Within DFT (r2SCAN), NbPSe in Immm, orthorhombic (remark: metallic, and in good metals electrons carry most of the heat) is found to have a κ_el at room temperature from the Wiedemann–Franz relation of 13 W m⁻¹ K⁻¹, a Pugh's ductility index (B/G) of 1.67, a longitudinal wave speed c_L of 6.14 km/s, a shear-wave speed c_s of 3.54 km/s, a mean sound speed of 3.93 km/s, a T_Debye of 450 K and a minimum phonon thermal conductivity of 1.1 W m⁻¹ K⁻¹.